O_i in a-In-Zn-O (In:Zn = 1:1), at a site where it rests at charge 0 as a peroxide ion, with O bonded to Zn at 1.97 Å, In at 2.33 Å, In at 2.40 Å, and O bonded to In at 2.17 Å, Zn at 2.35 Å, In at 2.38 Å / HSE06 (remark: a learned potential made the glass; not checked against measurements, and a related check on crystals missed; the RPA puts such levels lower in energy; one site in one model) / trap depth Ec − Et (0/2−) 0.45 eV
the gas-phase reaction AlCl3 → AlCl2 + Cl / PBE0-D3(BJ) (remark: not checked against measurements) / ΔH_rxn at 298 K 468.3 kJ/mol / reaction entropy change, ΔSr, at 298 K and 1 bar 142 J/(mol K)